Si(111) with a single hydrogen atom chemisorbed on each first-layer silicon atom, etch step (*Si)GeHF2 + HF(g) → *SiH + GeHF3(g) (HF breaking the last Ge-Si back bond), lateral cell size: 1.15 nm²
functional: HSE06-D3(BJ)//r²SCAN+rVV10
remark: its k-points omit Γ, so the gap may be too wide
E$_{LUMO}$ − E$_{vac}$ of the slab (after the step, any gaseous product desorbed): -3.42 eV